Calculated properties

1. yttrium zirconate (Y2Zr2O7) (C2/m, No. 12): r2SCAN (remark: without LO-TO splitting) maximum zone-center phonon frequency (no LO-TO splitting) 833 1/cm
2. CsPdCl3 (Ibam): r2SCAN+rVV10 rms displacement of Cs along the a axis at 298 K 0.182 Å, root-mean-square displacement of cesium atoms along b at 298 K 0.182 Å, root mean square atomic displacement (Cs, ∥ c, 298 K) 0.175 Å, rms displacement of Pd along the a axis at 298 K 0.114 Å, root-mean-square displacement of palladium atoms along b at 298 K 0.131 Å, root mean square atomic displacement (Pd, ∥ c, 298 K) 0.232 Å
3. Tl2U3MoO12 (C2/m, No. 12): r2SCAN+U volume per atom 18.5 Å³/atom
4. PbZrO3 (Pbam): r2SCAN αa (300 K) 2.1 ppm/°C, thermal expansion coefficient along the b axis at 300 K 0.4 ppm/°C, αc(300 K) 16.6 ppm/°C
5. GeSb4Se7 (P-3m1, No. 164): r2SCAN+rVV10 Sb–Se nearest-neighbor distance 2.79 Å, Ge–Se nearest-neighbor distance 2.81 Å
6. InF2 (C2/c, No. 15): r2SCAN αe 3.86, e⁻ polaron binding energy 122 meV, polaron effective mass m*p (electron) 1.3 m₀, Fröhlich electron-phonon coupling parameter for holes 5.98, mean longitudinal optical phonon energy 30 meV
7. BaGe7P12 (R-3): r2SCAN hole polaron coupling constant α 0.58, Fröhlich coupling constant αe 0.69
8. SrLa4ON4 (I4/m), electrons: HSE06 with spin–orbit coupling Seebeck coefficient α for a doping density of 1e+18/cm³ at 600 K -590 μV/K, Seebeck coefficient α for a doping density of 1e+19/cm³ at 600 K -392 μV/K, Seebeck coefficient α for a doping density of 1e+20/cm³ at 600 K -206 μV/K, Seebeck coefficient α for a doping density of 1e+21/cm³ at 600 K -61 μV/K